Computed values

Calculations on monoclinic ordered NbAs0.25P0.75 (C2, No. 5) ((001) plane strained biaxially by -0.75%) with DFT-r2SCAN yield a volume of 16.2 Å³ per atom.
With DFT-r2SCAN, we obtain for trigonal CrTiSe2 (P-31m, No. 162) (remark: doubtful: it relaxed to a cell whose proportions differ from the given one's by over 8%) a volume of 19.2 Å³ per atom.
With DFT-r2SCAN, we obtain for trigonal AlSiCN (P3m1, No. 156) (at p = 2 GPa) a lattice constant a of 3.080 Å, a lattice constant c of 5.003 Å, a density of 3.275 g/cm³, a mean distance to the nearest neighbour of 1.841 Å, a shortest distance from Si to its first shell of neighbours of 1.804 Å and a longest distance from Si to its first shell of neighbours of 1.864 Å.
Calculations on MoGeSi (C2/c) (on the lattice of TiGeSi) with optB88-vdW yield a density of states within about 0.2 eV of the Fermi level of 0.195 states/eV per atom.